Simulation summary

At the DFT (r2SCAN) level, YMo15C8 [P1, #1] shows a bulk modulus of 281 GPa. At the DFT (r2SCAN) level, Na13Nb4O17 [P-1, #2] shows a bulk modulus of 71 GPa. According to r²SCAN+rVV10, K3SnBS5 [Cm, #8] has a bulk modulus of 18 GPa. At the DFT (r2SCAN) level, Ag2SbAsO6 [Imma, #74] shows a bulk modulus of 165 GPa. At the DFT (r2SCAN) level, CeZr2C2N [P4/nmm, #129] shows a bulk modulus of 183 GPa. At the DFT (r2SCAN) level, Ta2Si3As [P3_112, #151] shows a bulk modulus of 180 GPa. At the DFT (r2SCAN) level, W4ReSi10 [I4/m, #87] shows a bulk modulus of 236 GPa. According to r²SCAN+U, CuCo5Au6O12 [P-31m] has a bulk modulus of 204 GPa.